Computed values

Q: What does HSE06 hybrid DFT give for tungsten ad-atom on a single freestanding sheet of 2H-phase WSe2?
A: The most stable charge with Fermi level in mid gap is 0.00 e, the highest stable charge is 1 e and the lowest stable charge is -1 e.

Task: estimate the HSE06 hybrid DFT result for an adatom of C on free-standing monolayer 1T-SnS2 (remark: a further charge may be stable).
Answer: most stable charge with Fermi level in mid gap 1 e, highest stable charge 2 e and lowest stable charge 0.00 e

Q: What does rev-vdW-DF2 give for Pb on B's site in free-standing monolayer h-BN?
A: The most stable charge with Fermi level in mid gap is -1 e.

Task: estimate the rev-vdW-DF2 result for vacancy–substitutional complex V_S–Zr_Mo in a freestanding 2H-MoS2 sheet.
Answer: most stable charge with Fermi level in mid gap -1 e

Task: estimate the rev-vdW-DF2 result for Fe_Hf defect in a free-standing 1T-HfS2 monolayer.
Answer: most stable charge with Fermi level in mid gap 0.00 e

Task: estimate the HSE06 hybrid DFT result for Ti on Mo's site beside a vacancy of Se in free-standing monolayer 2H-MoSe2.
Answer: most stable charge with Fermi level in mid gap -1 e, highest stable charge 0.00 e and lowest stable charge -2 e

Q: What does HSE06 hybrid DFT give for an adatom of O on free-standing monolayer InSe?
A: The most stable charge with Fermi level in mid gap is 0.00 e and the only stable charge is 0.00 e.

Q: What does r2SCAN+rVV10 give for an interstitial sulfur atom inside an isolated WS2 monolayer (2H polytype) with both in-plane lattice constants expanded by 4%?
A: The most stable charge with Fermi level in mid gap is 0.00 e.

Task: estimate the HSE06 hybrid DFT result for interstitial vanadium inside the layer in free-standing monolayer 2H-MoTe2.
Answer: most stable charge with Fermi level in mid gap 0.00 e, highest stable charge 1 e and lowest stable charge -1 e

Q: What does dielectric-dependent range-separated hybrid r2SCAN give for an adatom of Al on free-standing monolayer 1T-PtSe2?
A: The most stable charge with Fermi level in mid gap is 0.00 e, the highest stable charge is 1 e and the lowest stable charge is -1 e.